Simulation summary

Task: estimate the r2SCAN result for a Pb-on-Ga substitution in beta-gallium sesquioxide (C2/m) (charge -1, on the Ga site with 6 O at 1.94 to 2.07 Å, atom: Ga with 6 O at 1.90 to 2.05 Å, 3.1 Å from the defect).
Answer: net Bader charge on Ga in the ground state 1.99 e and Bader charge difference Δq of Ga (defective minus pristine crystal) -0.01 e

Task: estimate the DD-PBE0 on HSE06 geometries result for Zr on La's site next to a vacancy of O in hexagonal La2O3 (P-3m1) (charge -2, spin 3/2, on the O site with 4 La at a mean 2.39 Å, about C3v symmetry, nucleus: La with 7 O at 2.36 to 2.79 Å, 3.7 Å from the atom with the most spin) (remark: hardly checked against measurements for such a metal; the orbital term is left out, and may be large; the isotropic part lacks core polarization).
Answer: ¹³⁹La Fermi contact hyperfine coupling 56.4 MHz and lanthanum-139 axial hyperfine parameter b (with A∥ = a + 2b) 6.73 MHz

Q: What does RPBE give for adsorbed O$_{2}$ on bare Nb(110) (coverage 0.81 per nm², reacted: split into 2 × O (on Nb), 1 O-O bond opened) (remark: the same calculation in r2SCAN+rVV10 missed its lab check)?
A: The ΔE$_{ads}$, reactive, from the gas phase (exothermic < 0) is -8.92 eV.

Task: estimate the ωB97X-D3(BJ) result for the formation of atomic Cu and GeH$_{3}$Cl from CuCl and GeH$_{3}$ by gas-phase abstraction.
Answer: entropy of activation at 298 K and 1 bar (doublet pathway, from separated reactants) -132.6 J/(mol K) and ZPVE term in the enthalpy barrier for the doublet channel with respect to infinitely separated reactants 6.9 kJ/mol

Task: estimate the r2SCAN result for an O atom (bonded to 4 In; 3.52 Å from the defect) at an O vacancy holding one H (charge +1; as H on metal; the missing O was bonded to 1 In and 2 Ga; nearest metals Ga at 1.7 Å, Ga at 2.2 Å, In at 2.3 Å, In at 3.0 Å and Zn at 3.4 Å) in amorphous In-Ga-Zn oxide (In:Ga:Zn = 2:1:1) (remark: not checked against measurements; a learned potential made the glass; without the cell's charged background, about 0.2 eV higher per unit of positive charge; with the core hole its sign may differ).
Answer: initial-state O 1s core-level binding energy shift relative to the O average in the defect-free film 0.18 eV and O 1s binding energy shift in the initial-state approximation, relative to the same atom without the defect -0.08 eV

Task: estimate the rev-vdW-DF2 result for SiH$_{3}$N(CH$_{3}$)$_{2}$ adsorbed on silicon-terminated C54-TiSi$_{2}$(111) after deposition of 8.8 at./nm² of silicon (surface cell area 1.36 nm²) (remark: this method missed its lab check on clean surfaces; an adsorbed state may be short-lived; it binds differently on the clean surface).
Answer: change in E$_{ads}$ with respect to the pristine surface (positive = less strongly bound) 0.15 eV

Q: What does RPBE//rev-vdW-DF2 give for the reaction Ru(Me-amd)(CO)* → Ru(CO)* + Me-amd* on Ru(10-15) precovered with 11.8 O per nm² (1.35 nm² cell, Me-amd: N,N'-dimethylacetamidinate) (remark: the saddle has no imaginary mode on a rigid slab; the search may have missed a lower arrangement of the layer; DFT didn't follow the whole path; it binds differently on the clean surface)?
A: The transition-state destabilisation relative to the clean surface, both energies referenced to the gas (positive = less stable) is 3.56 eV.

Task: estimate the PBEsol on HSE06 geometries result for a defect pair of a W-on-Hf substitution and a vacant O site in monoclinic hafnium(IV) oxide (charge -1, spin 3/2, on the O site with 3 Hf at a mean 2.08 Å, about C1 symmetry, nucleus: Hf with 7 O at 2.07 to 2.27 Å, 3.51 Å from the atom with the most spin) (remark: hardly checked against measurements for such a metal; the isotropic part lacks core polarization).
Answer: A$_{iso}$(¹⁷⁷Hf) 5.25 MHz and dipolar ¹⁷⁷Hf hyperfine coupling constant T (A∥ = a$_{iso}$ + 2T) 0.36 MHz

Q: What does r²SCAN+rVV10//rev-vdW-DF2 give for SiCl$_{3}$ on Si-terminated PtSi(011) (cell axes b < a < c) pre-covered with 10.1 Pt/nm² (surface cell area 1.58 nm²) (remark: the same calculation in rev-vdW-DF2 missed its lab check on clean surfaces; an adsorbed state may be short-lived)?
A: The E$_{form}$ (ref. HCl(g), SiH$_{4}$(g), H$_{2}$(g)) is -5.01 eV and the change in E$_{ads}$ with respect to the pristine surface (positive = less strongly bound) is -1.25 eV.

Q: What does r²SCAN+rVV10 give for layered hexagonal (held flat) AlN with Mg on 16.7% of the cation sites and Ge on 16.7% of the cation sites (stress-free, one quasi-random Al32Mg8Ge8N48 cell)?
A: The average AIM (Bader) charge of Al is 2.52 e, the average AIM (Bader) charge of Mg is 1.71 e, the average AIM (Bader) charge of Ge is 2.13 e and the average AIM (Bader) charge of N is -2.32 e.

Task: estimate the r2SCAN result for the O-site Cl dopant in amorphous InGaZnO (In/Ga/Zn = 2/3/1) (charge +1, as a chloride ion, with Cl bonded to Ga at 2.32 Å, In at 2.55 Å, Zn at 2.57 Å) (remark: a learned potential made the glass).
Answer: wavenumber of the highest harmonic normal mode of the defect in a frozen host 320 1/cm and net Bader charge of that chlorine atom -0.64 e

Q: What does r²SCAN on r²SCAN+rVV10 geometries give for the adsorbed product of the step O-H* + O-VOCl2* → (O)2VOCl* + HCl (earlier: VOCl3 binds at O-H and loses Cl as HCl) on amorphous SiO$_{2}$ with 4.1 OH groups/nm² (surface coverage 0.69 nm⁻²) (remark: one small patch, and a learned potential made the glass; the surface is metastable, as it has a lower form; the product may have lower forms)?
A: The ΔVL on adsorption with respect to the adsorbate-free substrate is 0.23 eV.

Task: estimate the r2SCAN result for an Ag interstitial defect in ordered PbZr$_{0.5}$Ti$_{0.5}$O$_{3}$ (R3m) (remark: this charge state isn't settled).
Answer: Bader charge on Ag for defect charge state q = +6 1.07 e, Bader charge on Ag for defect charge state q = +5 1.06 e, Bader charge on Ag for defect charge state q = +3 1.03 e, Bader charge on Ag for defect charge state q = +2 0.75 e, Bader charge on Ag for defect charge state q = +1 0.46 e and Bader charge on Ag for defect charge state q = -1 -0.07 e

Task: estimate the r2SCAN result for decohesion between adjacent (100) planes in elemental lead (Pb) (Fm$\bar{3}$m) (interlayer spacing 2.50 Å at the cleavage plane).
Answer: bonds cut per unit area of the cleavage plane 32.1 per nm² and constrained (uniaxial-strain) modulus M normal to the plane 52 GPa

Task: estimate the r²SCAN+rVV10//rev-vdW-DF2 result for the reaction CH4* → CH3* + H* on Ni-terminated δ-Ni2Si(100) (axes b < a < c) precovered with 7.6 CH3 per nm² (surface cell area 1.05 nm²) (remark: the same calculation in rev-vdW-DF2 missed its lab check on clean surfaces' barriers; the layer rearranges into a higher form than its reference, and a lower one may exist; the search may have missed a lower arrangement of the layer).
Answer: forward activation barrier from the adsorbed reactant 1.77 eV, activation energy of the reverse reaction from the separately adsorbed products 0.29 eV, transition-state energy referenced to the vapor-phase reactant 1.64 eV and transition-state destabilisation relative to the clean surface, both energies referenced to the gas (positive = less stable) 1.14 eV

Task: estimate the r2SCAN result for an O atom (bonded to 1 In, 1 Ga and 1 Zn; 2.80 Å from the defect) at an O vacancy with one H 2.4 Å away (charge -1; as H on metal; the missing O was bonded to 2 Ga and 1 Zn; the metals nearest to the vacant site are Zn at 1.4 Å, Ga at 1.4 Å, Ga at 2.0 Å, Zn at 3.4 Å and Zn at 3.7 Å) in amorphous InGaZnO4 (cooled at 3 K/ps) (remark: such values missed their lab check; a learned potential made the glass; it may ionize in a larger cell; metals trap two of the electrons, and in HSE06 such forms are almost never as stable as charge +1).
Answer: ¹⁷O quadrupole coupling C_Q (eQV_zz/h) 5.50 MHz and electric field gradient asymmetry parameter 0.03

Task: estimate the rev-vdW-DF2 on r²SCAN+rVV10 geometries result for the reaction Si-O + HCl → Si-Cl + H-O of one molecule with one Si-O bond in Hf$_{2}$Si$_{2}$O$_{5}$N$_{2}$ with an amorphous structure (one typical bond, r = 1.67 Å, θ(Si–O–Si) = 129°, nearest neighbors of attacked Si: 2 O and 2 N, of leaving O: 2 Si) (remark: the same calculation in r2SCAN+rVV10 missed its lab check on reaction energies; a learned potential made the glass; other bonds change too; the search is unsure in glasses with a metal).
Answer: energy change on reaction, starting from the free gas and the gas-free glass (negative when favoured) 0.94 eV

Task: estimate the rev-vdW-DF2 result for AlF$_{2}$ on Al-terminated ZrAl$_{3}$(110) with the ZrAl₃-type (D0₂₃) structure (remark: this method missed its lab check).
Answer: formation energy relative to Al(s), HF(g) and H$_{2}$(g) -3.83 eV

Q: What does DD-PBE0 on HSE06 geometries give for Ag on Zn's site next to a vacancy of O in wurtzite ZnO (P63mc) (charge +2, spin 1/2, about Cs symmetry, nucleus: Zn with 4 O at 1.95 to 2.00 Å, 3.07 Å from the atom with the most spin, mean of 2 alike)?
A: The C$_{Q}$(⁶⁷Zn) is -9.91 MHz and the spin density integrated over the atom's Voronoi cell is 0.005 electrons.

Q: What does r²SCAN+rVV10 give for near-interface Ge dangling bond (back bonds: 2 Ge, 1 O) in HfO$_{2}$ on Ge(001) (0.4 Å into the Ge from interface 2, the lower (001) face of Ge against HfO2, total charge 0, reaction: Ge-H + H′2 → Ge-H′ + HH′) (remark: one path at one site in one model; an end point may not be fully relaxed; more than one step, with one saddle converged; not checked against measurements)?
A: The E(TS) w.r.t. isolated passivated site (q = 0) + gas-phase H$_{2}$ is 1.04 eV.

Q: What does ωB97M-V with measured sublimation enthalpies give for the reaction PtF6(g) + 3 CH3CH2OH(g) → Pt(s) + 3 CH3CHO(g) + 6 HF(g) (remark: this method missed its lab check)?
A: The heat of reaction at 298 K (ΔH) is -9.00 eV.

Task: estimate the LC-ωPBE-D3(BJ)/SMD//B3LYP-D4 result for the aqueous reaction HCl + Sn(OH)3(OSnF3) → SnF3Cl + Sn(OH)4 (undissociated molecules at 1 mol/L in pure water, no explicit solvent) (remark: checked against only a few measurements).
Answer: reaction Gibbs energy Δ$_{r}$G at 25 °C -45.0 kJ/mol

Task: estimate the RPBE result for columbium carbide (NbC) (Fm$\bar{3}$m) (shear plane (110), shear direction [1$\bar{1}$0], remaining stresses zero) (remark: the same calculation in r2SCAN missed its lab check; in r2SCAN an instability sets in before the peak).
Answer: ideal shear strength τ$_{max}$ (first peak of true stress vs. strain) 33.0 GPa

Q: What does LAK with a full core hole on r²SCAN geometries give for an O atom (neighbours Ga at 1.86 Å (which has 4 O), Ga at 1.88 Å (4 O), Zn at 2.04 Å (4 O); 3.5 Å from the defect) at an O vacancy (charge 0; the missing O was bonded to 2 Ga and 1 Zn; nearest metals Ga at 1.2 Å, Ga at 1.7 Å, Zn at 2.7 Å, Ga at 3.1 Å and Zn at 3.3 Å) in amorphous ternary oxide containing gallium and zinc in a mole ratio of 1 to 1 (1 eV smearing, energy calibration from the experimental ZnO peak position) (remark: such values missed their lab check; a learned potential made the glass)?
A: The O K-edge absorption onset at a cross section of 0.25 Mb is 532.68 eV, the center of gravity of the O K-edge absorption from 528 to 548 eV is 538.33 eV, the O K-edge XAS peak position (1st of 2 peaks) is 534.7 eV and the absorption peak position E$_{peak}$ at the O K edge (peak 2 of 2) is 540.9 eV.

Q: What does HSE06 ΔSCF on r²SCAN+rVV10 geometries give for an F atom (bonded to Si of the surface; one of 3 alike) of reacted NF3 (split into N (on Si) and 3 × F (on Si)) on NH$_{2}$/H-terminated Si(100)-(2×1) (one of each per dimer, all NH$_{2}$ on the same side of the dimer row) (surface coverage 0.85 nm⁻²) (remark: other products may be lower)?
A: The BE(F 1s) relative to E$_{vac}$ of the surface prior to adsorption (single-line experimental calibration) is 690.19 eV.

Q: What does ωB97M-V/SMD//B3LYP-D4 give for HCl-induced splitting of In(OH)$_{2}$(H$_{2}$O)-SbH$_{2}$ (InSb model cluster) at its In–Sb bond under aqueous conditions (reactants plus 3 explicit H2O, preformed etchant complex conc. 1 M, incoming group attaches to the metal first) (remark: this method missed its lab check; the vibrations don't confirm a saddle; includes the metal's uptake of water; the metal may hold too few waters)?
A: The free energy of the third transition state (In-Sb bond breaking) with respect to the isolated reactants at 25 °C is 1.8 kJ/mol.

Q: What does r²SCAN+rVV10 give for a shorted capacitor of polar (Pca21) Hf0.5Zr0.5O2 (001) between Ti-ended TiN(111) electrodes (8 cation planes thick, ordered alloy, rock-salt TiN strained to fit the film, abrupt single-domain model, polarization counted from cubic fluorite, polarized from bottom to top, with one O vacancy between cation planes 5 and 6 from the bottom, on a site that is threefold in the bulk, one per 79 Å², neutral cell, planes counted from the interface that the polarization points away from) (remark: not checked against measurements; the film became distorted at an interface)?
A: The PDOS of cation plane 7 at the Fermi level is 0.062 per eV per cation and the PDOS of cation plane 8 at the Fermi level is 0.32 per eV per cation.

Task: estimate the TASK result for interstitial O near the interface of amorphous HfO2 on amorphous In2O3 (5.0 Å into the amorphous In2O3 from interface 2, bonded to 2 In + 1 O at charge +2, bonded to 3 In at charge -2) (remark: one site in one model; shallow levels aren't counted; includes a wider rearrangement of the stack; the defect moves or rebonds away from this site; its depth differs with its charge).
Answer: equilibrium trap charge state with E$_{F}$ at E$_{v}$ of a-In$_{2}$O$_{3}$ 2 e and defect charge state with the Fermi level at the conduction band edge of amorphous In$_{2}$O$_{3}$ -2 e

Q: What does r²SCAN+rVV10 give for monolayer TaOClBr (NbOI$_{2}$ type, ordered Cl/Br bridges, metals paired across the chlorine bridges) (initialized with a polar distortion and relaxed) (remark: not checked against measurements; it has no polar well; another form is lower than the polar one)?
A: The valence band maximum relative to the vacuum above (at 0.33 of the way from X to S) is -5.925 eV and the energy of the conduction band bottom at Y with the top-side vacuum level set to zero is -4.731 eV.

Task: estimate the HSE06 result for interstitial H in amorphous In-Ga-Zn oxide (In:Ga:Zn = 2:2:1) (168-atom sample no. 2, Fermi level at the conduction band minimum, against ½H2) (remark: a learned potential made the glass; the activation energy is too high, to judge by measurements).
Answer: E$_{f}$ + E$_{m}$ (lowest formation energy, long-range migration barrier), q = +1 0.16 eV

Q: What does optB86b-vdW on r²SCAN geometries give for Mo diffusion by exchange with a vacancy in hafnium diboride (HfB$_{2}$) (P6/mmm) (substituting for Hf, as a complex with a vacant Hf site) (remark: the same calculation in r2SCAN missed its lab check; may not be converged with the cell's size; a lower path may be missing)?
A: The activation energy of diffusion at a fixed vacancy concentration is 6.06 eV.

Q: What does r²SCAN+rVV10 give for the ligand transfer F* + Sn(acac)2 → acac* + SnF(acac), which hands acac to a top Al atom (originally bonded to 6 F) on sixfold-coordinated site on the α-AlF$_{3}$ (01$\bar{1}$2) surface (1.92 nm² surface cell) (remark: the product has a lower form)?
A: The d_O-Al (new bond, product) is 1.76 Å.